Calculated properties

| Compound | Symmetry | Case | Functional | Remark | Result |
|---|---|---|---|---|---|
| Ga4CuCo5(110) slab | P4/mmm | 6.0 Å thin film | DFT-PBEsol | - | total magnetic moment per atom 0.3 μB per atom |
| Zr2Hf6C4N | C2/m | - | DFT-PBEsol | - | enthalpy of mixing ΔH_mix from the R-3m end members Hf8C4N and Zr8C4N -0.804 meV atom⁻¹ |
| MgCd2HgSe4 | I-42m | Zn substituting for Hg, 1 in 5 | DFT-r2SCAN | - | length of lattice vector a 6.062 Å; c-axis lattice parameter 12.18 Å; average distance from the dopant site to its 4 nearest neighbors 2.482 Å; relative variation of the volume per atom -1.282 % |
| ordered Mg1.5Zn0.5SnO4 | Imm2 | neutral vacancy on the tin sublattice, 28 atoms per supercell | DFT-r2SCAN | - | mean radial displacement of the defect's first coordination shell (positive outward) 0.194 Å; largest displacement of a host atom 0.241 Å |
| In5Sn2Bi5 | C2/m | Ge substituting for Bi (12-fold site), 1 in 15 | DFT-HSE06 | - | energy of substitution 0.7 eV |
| Al6RuSi2(10-10) slab | P-62m | 11.7 Å thin film | HISS | - | computed E_g 0.0 eV |
| Al6PAs5(100) slab | C2 | 17.9 Å thin film | HISS | doubtful: it includes the strain energy of another functional's geometry | γ_surf 0.9 J m-2 |
| LaYBiTe | R3m | - | DFT (LDA) | - | computed E_g 0.0 eV |
| V2MgO2F8 | - | 2D sheet | HSE03 | - | computed maximum bandgap in the neighbourhood of the Fermi energy 5.190 eV; computed ε(lowest unoccupied) − ε(highest occupied) 5.190 eV |
| Li2CsH3O3 | P21/m | phosphorus-for-oxygen substitution (site 2 of 3), 16.7% P doping | TASK | - | total spin magnetic moment of the cell 1 μ_B; max. atomic spin moment m_s 0.397 μ_B |
| AlTl2F5 | Cmcm | - | mBEEF | - | computed maximum bandgap in the neighbourhood of the Fermi energy 4.260 eV; computed ε(lowest unoccupied) − ε(highest occupied) 4.260 eV |
| Mo3VGe5Si3 | Pm | neutral vacancy on the silicon sublattice (next to 3 Ge, 4 Mo, 2 Si and 1 V), 24 atoms per supercell | DFT-r2SCAN | - | D(E) averaged from about 0.4 eV below to about 0.4 eV above E_F 0.434 states/eV per atom |